First-principles data

| Compound | Symmetry | Functional | Remark | Result |
|---|---|---|---|---|
| La1 Li2 Na1 P2 | P-3m1 | r2SCAN | - | hole mass (harmonic mean over directions) 0.496 m_e |
| Ag1 Br5 Li4 | R3m | r2SCAN | - | hole mass (harmonic mean over directions) 1.358 m_e |
| ordered Mg0.25Cd0.5Hg0.25S0.25Se0.75 | Pm | SG4 | - | hole mass (harmonic mean over directions) 0.197 m_e; shear modulus (Hill average) 14.66 GPa; Young's modulus (Hill average) 40.22 GPa; highest zone-centre vibration of the computed cell 314.7 cm⁻¹; energy of mixing from Cd3HgSSe3 and Mg3HgSSe3 in the Amm2 structure 0.776 meV/atom; Poisson's ratio (Hill average) 0.372 |
| Ag2MgSiS3Se | Cm | LDA | doubtful | hole mass (harmonic mean over directions) 0.856 m_e |
| Gd5ScTeO12 | P1 | PBEsol | doubtful | hole mass (harmonic mean over directions) 2.354 m_e |
| La2 Lu1 O6 Y1 | P-6m2 | MS0 | - | hole mass (harmonic mean over directions) 1.718 m_e |
| ordered Mg0.2Cd0.8Se | I-4 | HLE17 | - | hole mass (harmonic mean over directions) 0.424 m_e |
| ordered In0.4Al0.4Ga0.2P0.8As0.2 | Imm2 | LDA | - | hole mass (harmonic mean over directions) 0.332 m_e |
| NaIn3P2S2 | P-4m2 | PBEsol | - | hole mass (harmonic mean over directions) 0.330 m_e; shear modulus (Hill average) 15.94 GPa; Young's modulus (Hill average) 43.01 GPa; elastic constant C11 89.06 GPa; elastic constant C12 19.59 GPa |
| Ag2TlPBr6 | R-3 | PBEsol | - | hole mass (harmonic mean over directions) 0.449 m_e; shear modulus (Hill average) 7.23 GPa; Young's modulus (Hill average) 18.31 GPa; elastic constant C11 30.34 GPa; elastic constant C12 13.11 GPa |
| Cs2GeSeTe | P21/m | PBEsol | - | hole mass (harmonic mean over directions) 0.517 m_e |
| Na2PbHgCl6 | R3 | vdW-DF2 | - | hole mass (harmonic mean over directions) 2.769 m_e; highest zone-centre vibration of the computed cell 216.7 cm⁻¹ |
| Br1 Cs2 I3 Pb1 | Immm | r2SCAN | - | hole mass (harmonic mean over directions) 0.314 m_e |
| As1 Br1 Te1 | P3m1 | r2SCAN+D3(BJ) | - | hole mass (harmonic mean over directions) 0.671 m_e |
| Cu2 O4 Si1 Zn1 | C2/m | PBEsol | - | hole mass (harmonic mean over directions) 2.028 m_e; shear modulus (Hill average) 61.80 GPa; Young's modulus (Hill average) 164.4 GPa; Poisson's ratio (Hill average) 0.331; longitudinal speed of sound in a polycrystal 6.534 km/s |
| Cd1 Pb1 S3 Sn1 | Pmn21 | HLE16 | - | hole mass (harmonic mean over directions) 0.605 m_e |